isolated slab with 6 metal-atom layers built from bulk ferroelectric Pca21 HfO2 in the (001) orientation, polar axis c, 1×2 cell, with 2 × (OH⁻ added on the positive face and H⁺ added on the negative face), doped with 2 Sm for Hf and 1 O vacancy per 52 Å² cell, dopants in the outermost cation layer at the polarization's negative face | r2SCAN+rVV10 (remark: not checked against measurements) | site-averaged samarium effective coordination number 5.1 | average Sm bond length 2.300 Å | average Bader charge of Sm 2.17 e | closest Sm···Sm contact distance 5.06 Å | shortest Sm–V_O distance 1.78 Å | mean bond-vector change far from the dopant atoms 0.02 Å